K2YBiS4 (P2/m, No. 10), under uniaxial strain of +1.5% in the [100] direction
functional: HISS+SOC
calculated band gap: 2.5 eV

W2RuPt (Pmmm)
functional: hybrid DFT (HSE06)
calculated band gap: 0.0 eV

BaAu2SnTe2Se2 (C2, No. 5)
functional: hybrid DFT (HSE06)
density: 6.658 g/cm³
mean distance to the nearest neighbour: 2.628 Å
lattice constant a: 11.07 Å
lattice constant c: 7.095 Å
β of the conventional cell: 128.6 °
mean distance from the Te site to its 2 nearest neighbours: 2.678 Å

In2GaSb3 (P3m1, No. 156)
functional: DFT (PBEsol)
lowest optical phonon at the zone centre (negative if imaginary): 23.01 cm⁻¹

AlB2-type BaGa2 (P6/mmm, No. 191)
functional: DFT (r2SCAN)
resistivity times mean free path, ρλ (in the basal plane): 19.98 10⁻¹⁶ Ω m²
resistivity times mean free path, ρλ (along c): 71.60 10⁻¹⁶ Ω m²

hexagonal close-packed Mg
functional: PET-OMAD-S (machine-learned potential)
bulk modulus: 35 GPa
experiment: bulk modulus = 34.6 GPa (single crystal, from single-crystal elastic constants)

Sr2Bi2O7 (Imma, No. 74), under uniaxial strain of -2.4% in the [001] direction
functional: DFT (PBEsol)
energy relative to the unstrained cell: 4.319 meV/atom
uniaxial stress, positive in tension: -3.846 GPa

Sr4Ir2Pt2C3N (Fmmm, No. 69)
functional: DFT (r2SCAN)
mean distance from C to its 2 nearest neighbours: 1.905 Å

WHf2O6 (C2, No. 5)
functional: DFT (PBEsol)
formation energy: -2.5 eV per atom

Li2MgPbSe3S (P1, No. 1)
functional: hybrid DFT (HSE06)
calculated smallest direct gap: 2.016 eV

Sc3CuO6 (P-1, No. 2), (010) in-plane biaxial strain of -1.5%
functional: DFT (PBEsol)
remark: doubtful
mean electronic relative permittivity: 7.197
long-wavelength refractive index (mean over directions): 2.683

BAlPSb (R3m, No. 160)
functional: AFQMC
cohesive energy: 4.186 eV/atom